DFT results

r²SCAN+rVV10 run on zinc blende GaN with Sr on 12.5% of the cation sites and Zr on 12.5% of the cation sites, stress-free, one quasi-random Ga36Sr6Zr6N48 cell finished: volume per cation = 25.56 Å³
r²SCAN+rVV10 run on wurtzite Al0.67Sc0.33N with As on 8.33% of the anion sites, stress-free, one quasi-random Al32Sc16N44As4 cell, lowest unconstrained path found for polarization reversal in 48 formula units finished: transition-state cell volume normalized per cation site = 24.77 Å³, (c/a)_TS = 1.545, computed band-gap energy (at the transition state) = 1.93 eV
r²SCAN+rVV10 run on rocksalt-structured Al0.75Sc0.25N with 8.33% of its cation sites taken by Ca and 8.33% by Ti, unstressed, disorder represented by a single Al28Sc12Ti4Ca4N48 quasirandom cell finished: volume per cation = 19.45 Å³
r²SCAN+rVV10 run on Ag-doped polar orthorhombic HfO2 (Pca2₁) with Ag on 6.25% of cation sites and charge-compensating vacancies on 4.69% of O sites, unstressed, one Hf30Ag2O61 SQS, +P to −P along the lowest unconstrained path located, 32 f.u. switched finished: transition-state cell volume normalized per cation site = 33.41 Å³, computed band-gap energy (at the transition state) = 3.06 eV
r²SCAN+rVV10 run on polar Pca2₁ phase of Hf0.5Zr0.5O2 with 3.12 cat.% Mg and 6.25 cat.% Ta, unstressed, disorder represented by a single Zr15Hf14Ta2MgO64 quasirandom cell finished: volume per cation = 33.28 Å³, average anion off-centering along the polar direction, relative to the fluorite sites = 0.283 Å
r²SCAN+rVV10 run on o-Hf0.5Zr0.5O2 (Pca2₁, polar), (011) film, biaxial strain ε = -3%, one Hf16Zr16O64 quasirandom cell, lowest-lying unconstrained +P to −P path found, 32 f.u. finished: transition-state cell volume normalized per cation site = 32.92 Å³, computed band-gap energy (at the transition state) = 4.27 eV
r²SCAN+rVV10 run on rock salt GaN with Li on 4.17% of the cation sites and Ta on 4.17% of the cation sites, stress-free, one quasi-random Ga44Li2Ta2N48 cell finished: volume per cation = 18.87 Å³
r²SCAN+rVV10 run on wurtzite GaN with Be on 25% of the cation sites and Sn on 25% of the cation sites, stress-free, one quasi-random Ga24Be12Sn12N48 cell, uniform polarization reversal through the layered hexagonal structure finished: transition-state cell volume normalized per cation site = 22.63 Å³, (c/a)_TS = 1.494, computed band-gap energy (at the transition state) = 0.55 eV
r²SCAN+rVV10 run on antipolar Pbca phase of Hf0.5Zr0.5O2 with 6.25% Sn substitution on the cation sublattice, εxx = εyy = -2% referred to the polar phase's (001) plane, this phase's own lowest-energy orientation, one SQS realization, Hf15Zr15Sn2O64 finished: volume per cation = 33.30 Å³, average in-plane normal stress, (σ1 + σ2)/2, tension positive = 0.7 GPa
r²SCAN+rVV10 run on Y-doped polar orthorhombic HfO2 (Pca2₁) with Y on 12.5% of cation sites and charge-compensating vacancies on 3.12% of O sites, (001) growth plane, +2% biaxial strain, disorder represented by a single quasi-random Hf28Y4O62 supercell finished: volume per cation = 34.82 Å³, average anion off-centering along the polar direction, relative to the fluorite sites = 0.232 Å, average in-plane normal stress, (σ1 + σ2)/2, tension positive = 7.7 GPa
r²SCAN+rVV10 run on (Al,Mo)-codoped Hf0.5Zr0.5O2 in the non-polar Pbcn phase, with Al on 12.5% and Mo on 6.25% of cation sites, unstressed, disorder represented by a single Hf13Zr13Al4Mo2O64 quasirandom cell finished: volume per cation = 35.00 Å³
r²SCAN+rVV10 run on polar Pca2₁ phase of HfO2 with 6.25 cat.% Sn, (001)-oriented film at 0% epitaxial strain, biaxial, one Hf30Sn2O64 special quasirandom structure, uniform switching through the t-phase finished: transition-state cell volume normalized per cation site = 33.28 Å³, computed band-gap energy (at the transition state) = 4.78 eV
r²SCAN+rVV10 run on wurtzite GaN alloyed with Ca and Si at 16.7% and 16.7% of the cation sites, respectively, uniform switching path through layered-hexagonal, (0001) film, ε_biax = 0%, one quasirandom Ga32Ca8Si8N48 cell finished: transition-state cell volume normalized per cation site = 23.06 Å³, (c/a)_TS = 1.576, computed band-gap energy (at the transition state) = 1.62 eV
r²SCAN+rVV10 run on polar orthorhombic (Pca21) HfO2 with Sr on 3.12% of the cation sites, compensating vacancies on 1.56% of the O sites and uncompensated vacancies on 3.12% of the O sites, stress-free, one quasi-random Hf31SrO61 cell, uniform polarization reversal with the polar and spacer layers swapping roles finished: transition-state cell volume normalized per cation site = 33.28 Å³, computed band-gap energy (at the transition state) = 1.58 eV
r²SCAN+rVV10 run on sphalerite-type AlN with Be and Zr occupying 25% and 25% of the cation sublattice, respectively, unstressed, disorder represented by a single Al24Be12Zr12N48 quasirandom cell finished: volume per cation = 21.88 Å³
r²SCAN+rVV10 run on zinc blende AlN with Dy on 25% of the cation sites, stress-free, one quasi-random Al36Dy12N48 cell finished: volume per cation = 24.04 Å³
r²SCAN+rVV10 run on layered La-doped Pca2₁ HfO2, La on 6.25% of cation sites filling adjacent cation planes ⊥ b in turn, with compensating vacancies on 1.56% of O sites, zero stress, Hf30La2O63 supercell, homogeneous polarization switching via the tetragonal phase (remark: the tetragonal structure is distorted) finished: transition-state cell volume normalized per cation site = 34.09 Å³, computed band-gap energy (at the transition state) = 4.42 eV
r²SCAN+rVV10 run on Ca-doped polar orthorhombic ZrO2 (Pca2₁) with Ca on 6.25% of cation sites and charge-compensating vacancies on 3.12% of O sites, (001) film, biaxial strain ε = 0%, one Zr30Ca2O62 quasirandom cell, lowest-lying unconstrained +P to −P path found, 32 f.u. (remark: the polar phase is strongly distorted) finished: transition-state cell volume normalized per cation site = 34.22 Å³, computed band-gap energy (at the transition state) = 3.76 eV
r²SCAN+rVV10 run on rocksalt-structured GaN with 4.17% of its cation sites taken by Be and 4.17% by Ti, unstressed, disorder represented by a single Ga44Be2Ti2N48 quasirandom cell finished: volume per cation = 18.65 Å³
r²SCAN+rVV10 run on polar Pca2₁ phase of ZrO2 with 3.12 cat.% Ge and 3.12 cat.% Ce, unstressed, disorder represented by a single Zr30GeCeO64 quasirandom cell finished: volume per cation = 34.08 Å³, average anion off-centering along the polar direction, relative to the fluorite sites = 0.260 Å
r²SCAN+rVV10 run on polar orthorhombic (Pca21) HfO2 with Se on 1.56% of the anion sites, stress-free, Hf32O63Se cell, uniform polarization reversal through the tetragonal structure (remark: the tetragonal structure is no minimum here, so the path may pass by others) finished: transition-state cell volume normalized per cation site = 33.77 Å³, computed band-gap energy (at the transition state) = 3.89 eV
r²SCAN+rVV10 run on polar orthorhombic (Pca21) Hf0.5Zr0.5O2 with Al on 6.25% of the cation sites, Ti on 3.12% of the cation sites and compensating vacancies on 1.56% of the O sites, stress-free, one quasi-random Zr15Hf14Al2TiO63 cell, lowest unconstrained path found for polarization reversal in 32 formula units finished: transition-state cell volume normalized per cation site = 33.28 Å³, computed band-gap energy (at the transition state) = 3.64 eV
r²SCAN+rVV10 run on polar orthorhombic (Pca21) Hf0.5Zr0.5O2 with Y on 12.5% of the cation sites and F on 6.25% of the anion sites, stress-free, one quasi-random Hf14Zr14Y4O60F4 cell, lowest unconstrained path found for polarization reversal in 32 formula units finished: transition-state cell volume normalized per cation site = 34.23 Å³, computed band-gap energy (at the transition state) = 4.65 eV
r²SCAN+rVV10 run on antipolar orthorhombic ZrO2 (Pbca) with 6.25 cat.% La, 6.25 cat.% Sc and charge-compensating oxygen vacancies (3.12% of O sites), unstressed, disorder represented by a single Zr28La2Sc2O62 quasirandom cell finished: volume per cation = 34.19 Å³
r²SCAN+rVV10 run on Hf,C-codoped wurtzite Al0.67Sc0.33N with 8.33% of the cation sites occupied by Hf and 8.33% of the anion sites by C, unstressed, one Al28Sc16Hf4C4N44 SQS, +P to −P along the lowest unconstrained path located, 48 f.u. switched finished: transition-state cell volume normalized per cation site = 23.56 Å³, (c/a)_TS = 1.394, computed band-gap energy (at the transition state) = 1.68 eV
r²SCAN+rVV10 run on wurtzite Al0.75Sc0.25N alloyed with Mg and Zr at 2.08% and 2.08% of the cation sites, respectively, unstressed, one Al34Sc12ZrMgN48 SQS, +P to −P along the lowest unconstrained path located, 48 f.u. switched finished: transition-state cell volume normalized per cation site = 22.93 Å³, (c/a)_TS = 1.523, computed band-gap energy (at the transition state) = 3.15 eV
r²SCAN+rVV10 run on wurtzite AlN alloyed with Li and V at 12.5% and 12.5% of the cation sites, respectively, stress-free, single Al36Li6V6N48 special quasirandom structure, collective polarization reversal through the hexagonal-BN-like intermediate (remark: an electronic state is unsure) finished: transition-state cell volume normalized per cation site = 19.82 Å³, (c/a)_TS = 1.302
r²SCAN+rVV10 run on t-ZrO2:Y (P42/nmc) with 12.5% Y on the cation sublattice and 3.12% charge-compensating V_O on the O sublattice, εxx = εyy = 0% referred to the polar phase's (001) plane, this phase's own lowest-energy orientation, one SQS realization, Zr28Y4O62 (remark: the tetragonal cell is distorted, and is tetragonal only on average) finished: volume per cation = 34.44 Å³, average in-plane normal stress, (σ1 + σ2)/2, tension positive = 3.2 GPa
r²SCAN+rVV10 run on Y-doped polar orthorhombic HfO2 (Pca2₁) with Y on 6.25% of cation sites and charge-compensating vacancies on 1.56% of O sites, (111)-oriented film at +2% epitaxial strain, biaxial, one Hf30Y2O63 special quasirandom structure, uniform switching through the t-phase (remark: the tetragonal structure is distorted) finished: transition-state cell volume normalized per cation site = 33.99 Å³, computed band-gap energy (at the transition state) = 4.25 eV
r²SCAN+rVV10 run on t-phase Hf0.5Zr0.5O2 (space group P42/nmc) with 6.25 cation% Y and 3.12 cation% W, unstressed, disorder represented by a single Zr15Hf14Y2WO64 quasirandom cell finished: volume per cation = 33.57 Å³
r²SCAN+rVV10 run on Ba-doped polar orthorhombic HfO2 (Pca2₁) with Ba on 6.25% of cation sites and charge-compensating vacancies on 3.12% of O sites, εxx = εyy = 0% referred to the polar phase's (001) plane, this phase's own lowest-energy orientation, one SQS realization, Hf30Ba2O62 finished: volume per cation = 33.76 Å³, average in-plane normal stress, (σ1 + σ2)/2, tension positive = 0.0 GPa
r²SCAN+rVV10 run on wurtzite GaN alloyed with Zn and Ti at 8.33% and 8.33% of the cation sites, respectively, uniform switching path through layered-hexagonal, (0001) film, ε_biax = 0%, one quasirandom Ga40Zn4Ti4N48 cell finished: transition-state cell volume normalized per cation site = 21.91 Å³, (c/a)_TS = 1.550, computed band-gap energy (at the transition state) = 2.01 eV